Simulation summary

Formula & Symmetry & Method & Result \\
\hline
Y₃Ag₄Zn₂ & C2/m & r2SCAN & plasma energy ħω_p 3.95 eV; rms band velocity at the Fermi level 4.43 ×10⁵ m/s; product of electrical resistivity ρ and carrier mean free path λ 15.6 ×10⁻¹⁶ Ω m²; lowest free-carrier plasma energy 3.30 eV; max. plasma freq. 4.54 eV; ρ × λ (best axis) 12.4 ×10⁻¹⁶ Ω m² \\
TiTa4W3 & Pmmm & r2SCAN & plasma energy ħω_p 5.73 eV; rms band velocity at the Fermi level 5.01 ×10⁵ m/s; product of electrical resistivity ρ and carrier mean free path λ 8.09 ×10⁻¹⁶ Ω m²; lowest free-carrier plasma energy 4.47 eV; max. plasma freq. 7.08 eV; ρ × λ (best axis) 5.26 ×10⁻¹⁶ Ω m² \\
Sc12Co6Al & Im-3 & r2SCAN & plasma energy ħω_p 1.39 eV; rms band velocity at the Fermi level 1.48 ×10⁵ m/s; product of electrical resistivity ρ and carrier mean free path λ 41.1 ×10⁻¹⁶ Ω m²; transport spin polarization -50 % \\
HfZr4Ag & P4/mmm & r2SCAN & plasma energy ħω_p 3.79 eV; rms band velocity at the Fermi level 3.27 ×10⁵ m/s; product of electrical resistivity ρ and carrier mean free path λ 12.5 ×10⁻¹⁶ Ω m²; lowest free-carrier plasma energy 2.68 eV; max. plasma freq. 4.24 eV; ρ × λ (best axis) 9.84 ×10⁻¹⁶ Ω m² \\
Y₂Rh₅Ga₂Bi & P4/mbm & r2SCAN & plasma energy ħω_p 3.20 eV; rms band velocity at the Fermi level 5.60 ×10⁵ m/s; product of electrical resistivity ρ and carrier mean free path λ 28.4 ×10⁻¹⁶ Ω m²; lowest free-carrier plasma energy 1.31 eV; max. plasma freq. 5.21 eV; ρ × λ (best axis) 10.8 ×10⁻¹⁶ Ω m² \\
Y₂MgAu₄Zn₃ & P-4m2 & r2SCAN & plasma energy ħω_p 5.48 eV; rms band velocity at the Fermi level 7.03 ×10⁵ m/s; product of electrical resistivity ρ and carrier mean free path λ 11.9 ×10⁻¹⁶ Ω m²; lowest free-carrier plasma energy 4.30 eV; max. plasma freq. 5.99 eV; ρ × λ (best axis) 10.1 ×10⁻¹⁶ Ω m² \\
Hf₃Fe₄Ge₂Si₂ & Immm & r2SCAN & plasma energy ħω_p 1.91 eV; rms band velocity at the Fermi level 2.06 ×10⁵ m/s; product of electrical resistivity ρ and carrier mean free path λ 29.6 ×10⁻¹⁶ Ω m²; lowest free-carrier plasma energy 1.67 eV; max. plasma freq. 2.07 eV; ρ × λ (best axis) 26.1 ×10⁻¹⁶ Ω m² \\
Ag₄SbS₄ & Cmcm & r2SCAN & plasma energy ħω_p 2.54 eV; rms band velocity at the Fermi level 5.87 ×10⁵ m/s; product of electrical resistivity ρ and carrier mean free path λ 44.7 ×10⁻¹⁶ Ω m²; lowest free-carrier plasma energy 0.34 eV; max. plasma freq. 4.37 eV; ρ × λ (best axis) 15.1 ×10⁻¹⁶ Ω m² \\
TiW₃ & Fm-3m & r2SCAN & plasma energy ħω_p 7.45 eV; rms band velocity at the Fermi level 6.57 ×10⁵ m/s; product of electrical resistivity ρ and carrier mean free path λ 6.38 ×10⁻¹⁶ Ω m² \\
ScVGe & I4/mmm & r2SCAN & plasma energy ħω_p 2.05 eV; rms band velocity at the Fermi level 2.58 ×10⁵ m/s; product of electrical resistivity ρ and carrier mean free path λ 33.0 ×10⁻¹⁶ Ω m²; lowest free-carrier plasma energy 1.36 eV; max. plasma freq. 2.32 eV; ρ × λ (best axis) 26.5 ×10⁻¹⁶ Ω m² \\
Fe₂Pd₆Ag & C2/m & r2SCAN & plasma energy ħω_p 4.83 eV; rms band velocity at the Fermi level 4.85 ×10⁵ m/s; product of electrical resistivity ρ and carrier mean free path λ 13.1 ×10⁻¹⁶ Ω m²; lowest free-carrier plasma energy 4.72 eV; max. plasma freq. 5.04 eV; ρ × λ (best axis) 12.8 ×10⁻¹⁶ Ω m² \\
SrPt3Zn2 & P6/mmm & r2SCAN & plasma energy ħω_p 5.38 eV; rms band velocity at the Fermi level 7.85 ×10⁵ m/s; product of electrical resistivity ρ and carrier mean free path λ 14.0 ×10⁻¹⁶ Ω m²; lowest free-carrier plasma energy 3.85 eV; max. plasma freq. 7.57 eV; ρ × λ (best axis) 8.07 ×10⁻¹⁶ Ω m² \\
LaYPd₄Si₄ & P4/mmm & r2SCAN & plasma energy ħω_p 5.13 eV; rms band velocity at the Fermi level 6.34 ×10⁵ m/s; product of electrical resistivity ρ and carrier mean free path λ 12.3 ×10⁻¹⁶ Ω m²; lowest free-carrier plasma energy 4.51 eV; max. plasma freq. 6.19 eV; ρ × λ (best axis) 8.94 ×10⁻¹⁶ Ω m² \\
Eu₂GaO₃F & P4/nmm & r2SCAN & plasma energy ħω_p 0.90 eV; rms band velocity at the Fermi level 1.42 ×10⁵ m/s; product of electrical resistivity ρ and carrier mean free path λ 188 ×10⁻¹⁶ Ω m²; lowest free-carrier plasma energy 0.39 eV; max. plasma freq. 1.06 eV; ρ × λ (best axis) 139 ×10⁻¹⁶ Ω m² \\
Pt9Sn2Ge & P4/mmm & r2SCAN & plasma energy ħω_p 2.33 eV; rms band velocity at the Fermi level 3.20 ×10⁵ m/s; product of electrical resistivity ρ and carrier mean free path λ 31.0 ×10⁻¹⁶ Ω m²; lowest free-carrier plasma energy 2.18 eV; max. plasma freq. 2.41 eV; ρ × λ (best axis) 29.6 ×10⁻¹⁶ Ω m² \\
Y₂Ir₃PdSi₄ & P-4m2 & r2SCAN & plasma energy ħω_p 4.08 eV; rms band velocity at the Fermi level 5.09 ×10⁵ m/s; product of electrical resistivity ρ and carrier mean free path λ 15.5 ×10⁻¹⁶ Ω m²; lowest free-carrier plasma energy 2.31 eV; max. plasma freq. 4.73 eV; ρ × λ (best axis) 11.6 ×10⁻¹⁶ Ω m² \\
ZrIr₂Zn & Fm-3m & r2SCAN & plasma energy ħω_p 2.12 eV; rms band velocity at the Fermi level 6.19 ×10⁵ m/s; product of electrical resistivity ρ and carrier mean free path λ 72.5 ×10⁻¹⁶ Ω m² \\
SrFe₂Ga₉ & P6/mmm & r2SCAN & plasma energy ħω_p 2.40 eV; rms band velocity at the Fermi level 5.66 ×10⁵ m/s; product of electrical resistivity ρ and carrier mean free path λ 52.7 ×10⁻¹⁶ Ω m²; lowest free-carrier plasma energy 2.25 eV; max. plasma freq. 2.68 eV; ρ × λ (best axis) 33.1 ×10⁻¹⁶ Ω m² \\
CeGdSe4S2 & Amm2 & r²SCAN+rVV10 & plasma energy ħω_p 6.03 eV; rms band velocity at the Fermi level 8.61 ×10⁵ m/s; product of electrical resistivity ρ and carrier mean free path λ 17.6 ×10⁻¹⁶ Ω m²; max. plasma freq. 7.39 eV; ρ × λ (best axis) 11.7 ×10⁻¹⁶ Ω m²; transport spin polarization -25 % \\
TiMoB₂ & Amm2 & r2SCAN & plasma energy ħω_p 3.28 eV; rms band velocity at the Fermi level 5.03 ×10⁵ m/s; product of electrical resistivity ρ and carrier mean free path λ 24.5 ×10⁻¹⁶ Ω m²; lowest free-carrier plasma energy 2.78 eV; max. plasma freq. 3.51 eV; ρ × λ (best axis) 20.9 ×10⁻¹⁶ Ω m² \\
Y₂Ta₃Ge₄ & P2₁/c & r2SCAN & plasma energy ħω_p 2.60 eV; rms band velocity at the Fermi level 3.40 ×10⁵ m/s; product of electrical resistivity ρ and carrier mean free path λ 25.8 ×10⁻¹⁶ Ω m²; lowest free-carrier plasma energy 2.40 eV; max. plasma freq. 2.84 eV; ρ × λ (best axis) 21.5 ×10⁻¹⁶ Ω m² \\
CuNb₃Se₆ & P6₃/mcm & r2SCAN & plasma energy ħω_p 2.46 eV; rms band velocity at the Fermi level 2.71 ×10⁵ m/s; product of electrical resistivity ρ and carrier mean free path λ 22.7 ×10⁻¹⁶ Ω m²; lowest free-carrier plasma energy 1.26 eV; max. plasma freq. 2.88 eV; ρ × λ (best axis) 16.6 ×10⁻¹⁶ Ω m² \\
ScMg₂Zn₃ & P-3m1 & r2SCAN & plasma energy ħω_p 4.81 eV; rms band velocity at the Fermi level 7.02 ×10⁵ m/s; product of electrical resistivity ρ and carrier mean free path λ 15.7 ×10⁻¹⁶ Ω m²; lowest free-carrier plasma energy 4.24 eV; max. plasma freq. 5.07 eV; ρ × λ (best axis) 14.2 ×10⁻¹⁶ Ω m² \\
La6Si2Te3S & C2/m & r²SCAN+rVV10 & plasma energy ħω_p 3.06 eV; rms band velocity at the Fermi level 5.37 ×10⁵ m/s; product of electrical resistivity ρ and carrier mean free path λ 29.4 ×10⁻¹⁶ Ω m²; lowest free-carrier plasma energy 2.60 eV; max. plasma freq. 3.33 eV; ρ × λ (best axis) 25.0 ×10⁻¹⁶ Ω m² \\
Ca₃Zn₄Si₄ & Immm & r2SCAN & plasma energy ħω_p 3.47 eV; rms band velocity at the Fermi level 6.13 ×10⁵ m/s; product of electrical resistivity ρ and carrier mean free path λ 26.4 ×10⁻¹⁶ Ω m²; lowest free-carrier plasma energy 1.52 eV; max. plasma freq. 4.18 eV; ρ × λ (best axis) 18.7 ×10⁻¹⁶ Ω m² \\
Zr₄GeSi₃ & Pm & r2SCAN & plasma energy ħω_p 2.61 eV; rms band velocity at the Fermi level 4.82 ×10⁵ m/s; product of electrical resistivity ρ and carrier mean free path λ 35.9 ×10⁻¹⁶ Ω m²; lowest free-carrier plasma energy 2.56 eV; max. plasma freq. 2.66 eV; ρ × λ (best axis) 34.1 ×10⁻¹⁶ Ω m² \\
Ca₂Y₂Au₃ & R-3m & r2SCAN & plasma energy ħω_p 3.47 eV; rms band velocity at the Fermi level 4.08 ×10⁵ m/s; product of electrical resistivity ρ and carrier mean free path λ 18.0 ×10⁻¹⁶ Ω m²; lowest free-carrier plasma energy 3.00 eV; max. plasma freq. 4.25 eV; ρ × λ (best axis) 12.4 ×10⁻¹⁶ Ω m² \\
NiAs-type chromium(II) telluride & - & r2SCAN & plasma energy ħω_p 3.04 eV; rms band velocity at the Fermi level 4.37 ×10⁵ m/s; product of electrical resistivity ρ and carrier mean free path λ 25.9 ×10⁻¹⁶ Ω m²; lowest free-carrier plasma energy 2.58 eV; max. plasma freq. 3.80 eV; ρ × λ (best axis) 16.7 ×10⁻¹⁶ Ω m² \\
Ca₂Ni₆BP & R-3m & r2SCAN & plasma energy ħω_p 2.52 eV; rms band velocity at the Fermi level 2.29 ×10⁵ m/s; product of electrical resistivity ρ and carrier mean free path λ 19.9 ×10⁻¹⁶ Ω m²; lowest free-carrier plasma energy 2.47 eV; max. plasma freq. 2.55 eV; ρ × λ (best axis) 19.3 ×10⁻¹⁶ Ω m² \\
Ca2TiPt4Ga3 & P-4m2 & r2SCAN & plasma energy ħω_p 2.25 eV; rms band velocity at the Fermi level 2.95 ×10⁵ m/s; product of electrical resistivity ρ and carrier mean free path λ 31.6 ×10⁻¹⁶ Ω m²; lowest free-carrier plasma energy 1.37 eV; max. plasma freq. 2.58 eV; ρ × λ (best axis) 24.6 ×10⁻¹⁶ Ω m² \\
PdAu₄Sn & C2/m & r2SCAN & plasma energy ħω_p 5.84 eV; rms band velocity at the Fermi level 8.49 ×10⁵ m/s; product of electrical resistivity ρ and carrier mean free path λ 12.7 ×10⁻¹⁶ Ω m²; lowest free-carrier plasma energy 5.32 eV; max. plasma freq. 6.15 eV; ρ × λ (best axis) 11.6 ×10⁻¹⁶ Ω m² \\
Ca₂Rh₄GeAs₃ & P-4m2 & r2SCAN & plasma energy ħω_p 3.70 eV; rms band velocity at the Fermi level 5.02 ×10⁵ m/s; product of electrical resistivity ρ and carrier mean free path λ 18.9 ×10⁻¹⁶ Ω m²; lowest free-carrier plasma energy 2.09 eV; max. plasma freq. 4.29 eV; ρ × λ (best axis) 14.0 ×10⁻¹⁶ Ω m² \\